According to DFT-r2SCAN, trigonal SrCd$_2$Bi$_2$ (P-3m1, trigonal) has a mean density of states in a window of roughly ±0.2 eV centred on E$_F$ of 0.048 states/eV per atom, a G$_H$ of 15.65 GPa, a Hill Young's modulus E$_H$ of 41.18 GPa, an elastic constant C$_{11}$ of 69.00 GPa, an elastic constant C$_{12}$ of 27.25 GPa and an elastic constant C$_{13}$ of 21.55 GPa.
According to PET-OMat-S (machine-learned potential), orthorhombic Cu$_3$Co$_4$Ni$_5$ (Pmm2, orthorhombic) has a G$_H$ of 76.36 GPa, a Hill Young's modulus E$_H$ of 201.4 GPa, a Hill-averaged Poisson ratio of 0.319, an aggregate compressional wave velocity V$_P$ of 5.642 km/s, a transverse wave speed c$_T$ in a polycrystalline solid of 2.912 km/s and a Debye temperature Θ$_D$ from the average sound velocity of 435.6 K.
According to DFT-r2SCAN, tetragonal MgHf$_3$N$_4$ (I4/mmm, tetragonal) (+2.25% axial strain along [001] at fixed cross-section) has a mean NN distance of 2.232 Å, a shortest Mg–neighbor distance in the first coordination shell of 2.232 Å and a distance from magnesium to the furthest atom in its first coordination sphere of 2.280 Å.
According to DFT-PBEsol, Cu4P2O9 (Pnma) has a magnetic moment per atom of 0.13 μB/atom.
According to DFT-r2SCAN, orthorhombic WCu$_5$ (Amm2, orthorhombic) (-1.5% (100) biaxial strain) has a distance from tungsten to the furthest atom in its first coordination sphere of 2.654 Å and an out-of-plane strain ε$_⊥$ for the (100) orientation of 1.222 %.
At the PET-MAD-S 1.6 (machine-learned potential) level, rhombohedral Sr$_4$N$_2$FCl (R-3m, rhombohedral) shows a mean atomic volume of 21.1 Å3/atom.
At the vdW-DF level, rhombohedral ordered Cd$_{0.4}$Zn$_{0.6}$S$_{0.6}$Se$_{0.4}$ (R-3m, rhombohedral) shows a mean density of states in a window of roughly ±0.2 eV centred on E$_F$ of 0.170 states/eV per atom.
At the HSE12s level, a two-dimensional structure of GeSeTe (isotropic in-plane strain of -1%) shows a calculated E$_{gap}$ of 0.00 eV.
At the DFT-PBEsol level, orthorhombic Ag$_3$BiSe$_4$ (Amm2, orthorhombic) shows a mean atomic volume of 25.3 Å3/atom.
According to DFT-PBEsol, high-temperature tetragonal La$_2$NiO$_4$ (remark: not the ground state) has a magnetic moment per atom of 0.07 μB/atom.
According to DFT-r2SCAN, rhombohedral Pb$_2$SiC (R3m, rhombohedral) (under 0.5 GPa pressure) has a relative change in volume ΔV/V$_0$ of -0.874 %.
At the TPSSh level, scheelite-type barium tungstate shows a calculated E$_{gap}$ of 5.84 eV.
At the DFT-HSE06 level, tetragonal Sr$_2$Ag$_2$MgO$_2$Se$_2$ (I4/mmm, tetragonal) shows a ΔH$_f$ of -1.77 eV/atom.
According to PBEsol+DMFT, monoclinic NiVO$_4$ (P2/c, monoclinic) (under 4.5 GPa pressure) has a calculated E$_{gap}$ of 0.00 eV.
According to PBEsol+DMFT, rhombohedral Pd$_3$O$_8$ (R-3, rhombohedral) has a largest long-lived d-shell local moment in the paramagnetic state of 0.315 μB, a max. instantaneous d moment of 1.177 μB and a quasiparticle mass renormalization of 1.656.
At the DFT-PBEsol level, In3Ga2BSb6 (P3m1) (+1% biaxial strain in the (11-20) plane) shows a mean atomic volume of 29.9 Å3/atom.